Calculated properties

Formula & Symmetry & System & Theory & Remark & Seebeck coefficient at 300 K (doping 1e+18 per cm³) [μV/K] & Seebeck coefficient at 300 K (doping 1e+19 per cm³) [μV/K] & Seebeck coefficient at 300 K (doping 1e+20 per cm³) [μV/K] & Seebeck coefficient at 300 K (doping 1e+21 per cm³) [μV/K] \\
\hline
ScAgSn & P-62m & holes & r²SCAN+SOC & The undoped crystal's own electrons and holes change the coefficient by 10 μV/K or more up to 10²¹ per cm³ at 300 K, up to 10²¹ at 600 K and up to 10²¹ at 900 K, and the second set's often at heavier doping and lower temperature too. Those values, of which some even have their sign reversed, hang on the overlap, and on giving electrons and holes the same relaxation time. r2SCAN can close a real gap. HSE06 gives these bands no gap & -10 & -10 & -11 & 14 \\